First-principles data

C₁₄H₁₃NO₂ [P-1, triclinic] by r²SCAN+rVV10 => average Bader charge of C 0.15 e, average Bader charge of H 0.13 e, average Bader charge of O -1.25 e, average Bader charge of N -1.35 e
Cu4Au3 [Immm] by DFT (r2SCAN) => average Bader charge of Cu 0.29 e, average Bader charge of Au -0.39 e
AlRhTh [P-62m, hexagonal] by DFT (r2SCAN) => average Bader charge of Th 1.53 e, average Bader charge of Rh -2.38 e, average Bader charge of Al 0.84 e
CuPt₂Fe [Pmmm, orthorhombic] by DFT (r2SCAN) => average Bader charge of Fe 0.90 e, average Bader charge of Pt -0.62 e, average Bader charge of Cu 0.34 e
Zr6CoCu [I4/mmm] by DFT (r2SCAN) => average Bader charge of Zr 0.45 e, average Bader charge of Co -1.39 e, average Bader charge of Cu -1.28 e
Mn₂SrCsI₈ [P-3, trigonal] by r²SCAN+U+rVV10 => average Bader charge of Cs 0.86 e, average Bader charge of Sr 1.54 e, average Bader charge of Mn 1.16 e, average Bader charge of I -0.59 e
BiSr₃LiO₆ [C2/c, monoclinic] by DFT (r2SCAN) => average Bader charge of Li 0.91 e, average Bader charge of Sr 1.60 e, average Bader charge of Bi 2.51 e, average Bader charge of O -1.37 e
Ca₃P₂S₈ [P-3m1, trigonal] by DFT (r2SCAN) => average Bader charge of Ca 1.61 e, average Bader charge of P 1.88 e, average Bader charge of S -1.07 e
CoLa₄Si [P-1, triclinic] by DFT (r2SCAN) => average Bader charge of La 0.83 e, average Bader charge of Co -1.37 e, average Bader charge of Si -1.94 e
Nd₃Si₂O₈Cl [C2/c, monoclinic] by DFT (r2SCAN) => average Bader charge of Nd 2.29 e, average Bader charge of Si 3.30 e, average Bader charge of O -1.59 e, average Bader charge of Cl -0.75 e
Bi₂AlBa [Cmcm, orthorhombic] by r²SCAN+rVV10 => average Bader charge of Ba 1.31 e, average Bader charge of Al 0.95 e, average Bader charge of Bi -1.13 e
Mg4PdSn [C2/c] by DFT (r2SCAN) => average Bader charge of Mg 1.42 e, average Bader charge of Pd -2.91 e, average Bader charge of Sn -2.77 e